DFT results

When a gallium monovacancy (V_Ga) in wurtzite gallium mononitride (charge -2, spin 1/2, about Cs symmetry, nucleus: Ga with 4 N at 1.92 to 1.96 Å, 1.92 Å from the atom with the most spin, mean of 2 alike) is calculated with r2SCAN on HSE06 geometries, the CQ(⁶⁹Ga) is 13.7 MHz and the net spin within the atom's Voronoi cell is -0.006 electrons.